Simulation summary

compound & system & functional & remark & barrier to the wall stepping through the defect in the more favourable direction [eV] & E$_{b}$ (wall step through the defect, harder direction) [eV] & overall DW propagation barrier across the defect site (easier direction) [eV] & overall energy barrier for the domain wall to pass the defect, harder direction [eV] \\
\hline
Y-doped 180° (010) domain wall (Y on the Hf site) in the polar orthorhombic Pca2_1 phase of HfO$_{2}$ & opposite tetragonal-mode signs in the two domains, no polar-layer offset (locally Pbca), q = -1, defect at nonpolar parent coordinates (0, 0, 0), 53 Å² of DW per defect, DW motion with O crossing the cation plane & PBEsol on r²SCAN+rVV10 geometries & not checked against measurements; uncorrected for its images' field, which can attract the wall & 0.889 & 0.928 & 0.889 & 0.928 \\